Calculated properties

cadmium(II) oxide (Fm$\bar{3}$m) by r2SCAN → calculated minimum direct band gap 1.45 eV [expt.: smallest direct gap 2.28 eV]
Rb$_{2}$AgVS$_{4}$ (Fddd) by r2SCAN+rVV10 → calculated minimum direct band gap 1.68 eV
Tl$_{6}$SI$_{4}$ (P4/mnc) by revPBE+D3 → calculated minimum direct band gap 1.64 eV [expt.: band gap 2.04 eV (direct)]
alpha-niobium dioxide by r2SCAN → calculated minimum direct band gap 0.79 eV